HISS gives monoclinic ZnLiNaO2(100) surface in C2/m (5.3 Å thick film) a calculated band-gap energy of 4.1 eV. GGA-PBEsol gives tetragonal WU2 in I4/mmm a volume of 18 Å³/atom. MACE-MPA-0 (machine-learned potential) gives tetragonal PtIrSc2 in P4/mmm (remark: without LO-TO splitting) a highest optical phonon frequency at Γ of 282 cm-1. vdW-DF3-opt1 predicts that Pd substituting for Ca (10-fold site) in Ca3SiO in Imma (1 in 18) (remark: doubtful: it includes the strain energy of another functional's geometry) has a substitutional energy of 1.8 eV. EAM (force field) gives tetragonal CuAg5 in P4/mmm a volume of 16 Å³/atom. HSE12s gives tetragonal Ti5CN4(110) surface in I4/mmm (8.4 Å thick film) (remark: doubtful: it includes the strain energy of another functional's geometry) a γ_surf of 1.6 J/m². HSE gives tetragonal Pt3CoFe4(100) surface in I4/mmm (7.5 Å thick film) (remark: doubtful: the cells may be in different spin or electronic states, so their differences needn't come from the stated change) a work function Φ of 4.6 eV. mTASK gives Ga on the W site (Ga_W) in a sheet of WSeTe (25% Ga doping) (remark: doubtful) a work function Φ of 5.1 eV. HSE predicts that Cd2ZrO4 in P4322 has a median optical excitation energy of 9.119 eV. r2SCAN+SOC gives orthorhombic Pt3La3P2(010) surface in Cmcm (11.0 Å thick film) a work function Φ of 3.4 eV. HSE gives Pb on the Ga site (Pb_Ga) in orthorhombic GaY3S6 in Cmc2_1 (site fraction 1/4) a unit cell dimension a of 10.67 Å, a b lattice parameter of 13.31 Å, a lattice parameter c of 6.530 Å, an average nearest-neighbor distance at the 4-coordinate dopant site of 2.616 Å and a ΔV/V (per-atom volumes) of 1.573 %. HSE predicts that Ge on the Si site (Ge_Si) in monoclinic Lu2SiO5 in P2_1/c (site fraction 1/4) has a unit cell dimension a of 9.148 Å, a b lattice parameter of 6.655 Å, a lattice parameter c of 6.685 Å, an average nearest-neighbor distance at the 4-coordinate dopant site of 1.749 Å and a ΔV/V (per-atom volumes) of 1.750 %. r2SCAN+rVV10 gives Na on the Li site (Na_Li) in monoclinic LiSO3F in C2/m (site fraction 1/8) a unit cell dimension a of 8.386 Å, a b lattice parameter of 7.630 Å, a lattice parameter c of 4.671 Å, an average nearest-neighbor distance at the 4-coordinate dopant site of 2.237 Å and a ΔV/V (per-atom volumes) of 2.251 %. r²SCAN gives a neutral Rb vacancy (9-fold site) in Cs4Rb2SbBi in P-6m2 (32-atom cell, from the pure elements) a defect formation energy of 1.3 eV. rVV10 predicts that a neutral P-site vacancy (V_P) in monoclinic CaP2O4H4 in C2/c (44-atom supercell, referenced to the pure elements) has a defect formation energy of 2.3 eV. r2SCAN+SOC predicts that trigonal Y3Se2 in P-3m1 has a DOS within ~0.4 eV of EF of 0.672 states/eV per atom. r2SCAN+rVV10 predicts that monoclinic Ni2Co3O8 in C2/m (remark: doubtful: it includes the strain energy of another functional's geometry) has a formation energy per atom of -1.2 eV atom⁻¹. r2SCAN+rVV10 predicts that a neutral Sn-site vacancy (V_Sn) (11-fold site) in monoclinic Sn2Au3Ca2 in C2/m (cell size N_atoms = 42) has a DOS within ~0.4 eV of EF of 0.339 states/eV per atom. MS-B86bl predicts that PdSnTe4 in P21/c (remark: doubtful: it includes the strain energy of another functional's geometry) has a formation energy per atom of -0.2 eV atom⁻¹. r²SCAN predicts that monoclinic Ag2SiSe3(010) surface in P2_1/c (10.3 Å thick film) has a γ_surf of 0.3 J/m². r²SCAN predicts that tetragonal Cu2Ni5Ti(100) surface in I4/mmm (5.4 Å thick film) has a work function Φ of 4.8 eV. r²SCAN predicts that orthorhombic LaSeO in Cmce (remark: doubtful) has a directionally averaged hole effective mass (harmonic mean) of 0.562 m₀. DD-RSH-CAM predicts that monoclinic HfSc6MgO12 in C2 has a calculated largest eigenvalue gap in the neighborhood of the Fermi level of 6.905 eV and a calculated occupied-unoccupied gap of 6.905 eV. GGA-PBEsol predicts that orthorhombic Sn2RuY(001) surface in Cmcm (11.0 Å thick film) has a DOS within ~0.2 eV of EF of 0.627 states/eV per atom. r²SCAN gives monoclinic Fe7MnB8 in Cm a DOS within ~0.4 eV of EF of 0.568 states/eV per atom, a spin polarization P close to the Fermi level of -30.99 % and a highest spin magnetic moment among all atomic sites of 2.158 μ_B. r2SCAN+rVV10 gives trigonal VTiN in P3m1 a DOS within ~0.4 eV of EF of 0.435 states/eV per atom. BEEF-vdW gives tetragonal Pd4W in I4/m a volume of 15 Å³/atom. GGA-PBEsol gives a neutral I-site vacancy (V_I) in a sheet of ordered ScSBr0.5I0.5 (36-atom supercell, referenced to the pure elements) a defect formation energy of 2.4 eV. PBEsol+DMFT gives monoclinic NiInAg2F8 in P2/m a largest persistent d-electron local moment in the paramagnet of 1.898 μ_B and a maximum equal-time d-shell moment of 1.925 μ_B. HSE predicts that tetragonal Rh2FeGe(100) surface in I4/mmm (4.0 Å thick film) has a net magnetization of 1.1 Bohr magnetons per atom. r2SCAN+SOC predicts that a neutral H interstitial in Ba5InAl5 in P-6m2 (33-atom cell, from the pure elements) (remark: doubtful: it includes the strain energy of another functional's geometry) has a defect formation energy of -0.5 eV. GGA-PBEsol gives a neutral O-site vacancy (V_O) (next to 2 Ir and 4 Li) in triclinic IrLi3O4 in P-1 (cell size N_atoms = 32) a total spin magnetic moment of the cell of 0.000 μ_B and a highest spin magnetic moment among all atomic sites of 0.797 μ_B.